pristine (010) facet of Pnma NiSi (smallest lattice constant b), surface Ni atom (bonded to 4 Si, and to O of the adsorbate; 0.1 Å above the adsorbate-free surface's top heavy atom) beside intact adsorbed acetic acid, adsorbed at a surface density of 0.89 × 10¹⁴ per cm²; r2SCAN ΔSCF on r2SCAN+rVV10 geometries (remark: its lab check passed, but had no case like this; the thin slab distorts; the surface is metastable, as it has a lower form; its calibration, in a metal, may not carry over; at best metastable, as a reacted form is lower); core-level Ni 2p3/2 binding energy (from the Fermi level, calibrated to one measured line): 852.78 eV
pristine NiAl(110), surface Ni atom (bonded to 6 Al and 4 Ni, and to C of the adsorbate; 0.1 Å above the adsorbate-free surface's top heavy atom) beside intact adsorbed Co(CO)3(NO), adsorbed at a surface density of 1.08 × 10¹⁴ per cm²; r2SCAN ΔSCF on r2SCAN+rVV10 geometries (remark: its lab check passed, but had no case like this); core-level Ni 2p3/2 binding energy (from the Fermi level, calibrated to one measured line): 853.20 eV; core-level Ni 2p3/2 binding-energy shift (relative to the substrate's own line): 0.32 eV; initial-state part of the Ni 2p3/2 shift (relative to the substrate's own line): 0.26 eV; final-state (screening) part of the Ni 2p3/2 shift (relative to the substrate's own line): 0.06 eV